| formula | system | method | remark | shortest Pd-Pd bond length in the cluster [angstrom] | closest contact with a surface Ta atom [angstrom] | cluster charge by Bader (QTAIM) partitioning [e] | sum of the Hirshfeld spin moments of the cluster atoms [Bohr magnetons] | E$_{adh}$, frozen free-cluster reference (positive = bound) [eV] |
|---|---|---|---|---|---|---|---|---|
| a 6-atom Pd cluster on bare cubic TaN(100), distorted | lowest flat-lying form | PBEsol | a soft, vacancy-free slab, unlike the real crystal | 2.64 | 2.57 | -2.14 | 0.0 | 13.51 |